formula & space group & theory & result \\
\hline
Hf3 Si1 & I4/mmm & r2SCAN & EFG tensor eigenvalue Vzz for Si 0.68 ×10²¹ V/m²; asymmetry parameter of the electric field gradient at Si 0.00 \\
Zr2RuPtBi2 & I-42d & r2SCAN & EFG tensor eigenvalue Vzz for Zr 1.41 ×10²¹ V/m²; asymmetry parameter of the electric field gradient at Zr 0.98; magnitude of CQ(Zr) 6.01 MHz; highest ν_NQR(Zr) 1.59 MHz; EFG tensor eigenvalue Vzz for Ru 0.47 ×10²¹ V/m²; asymmetry parameter of the electric field gradient at Ru 0.00 \\
Am1 Ba2 O6 Pb1 & P1̄ & r2SCAN & conduction-band effective mass normal to the (001) plane 0.29 m0; effective electron mass along a direction 3° from [010] 1.8 m0; electron effective mass in a direction tilted 3 degrees from the a axis 1.8 m0 \\
Nb3 S6 Y1 & P6₃/mcm & r2SCAN & bulk modulus B0 92 GPa \\
Mg1 Ni1 Si1 & P4/nmm & r2SCAN & 3d-projected local density of states at the Fermi level per eV per nickel atom 0.62; 3p-projected local density of states at the Fermi level per eV per silicon atom 0.57 \\
Ca5 Cu2 Zn1 & I4/mcm & r2SCAN & first-neighbor distance r(Cu–Cu) 2.44 angstrom; first-neighbor distance r(Ca–Cu) 3.06 angstrom; first-neighbor distance r(Ca–Zn) 3.29 angstrom \\
CuC₁₀N₂H₈Br₄ & P1̄ & r2SCAN+rVV10 & magnitude of CQ(Cu) 22.0 MHz; highest ν_NQR(Cu) 11.2 MHz \\
Br8 Cr1 Li3 Na3 & C2/m & HSE06 & maximum magnitude of the atomic-sphere moment μ(Cr) 3.60 μ_B \\